Computed values

Q: What does DFT-LDA give for the (110) surface of cubic magnesium oxide (MgO) [Fm-3m] (d_slab = 4.5 Å)?
A: The ionization energy is 4.36 eV.
Measurements on MgO (Fm-3m) find an ionisation energy of 6.7 eV (MIES).

Q: What does r²SCAN give for the orthorhombic VGeSn (010) surface [Fdd2] (d_slab = 6.7 Å) (remark: doubtful)?
A: The work function Φ is 4.39 eV.

Q: What does RPBE give for LaRu3Si2 [P6/mmm]?
A: The DOS within ~0.4 eV of EF is 0.836 states/eV per atom.

Task: estimate the PET-OMat-S (machine-learned potential) result for the hexagonal HfTaN₂ (11-20) surface [P-6m2] (d_slab = 9.1 Å).
Answer: surface energy 2.07 J/m²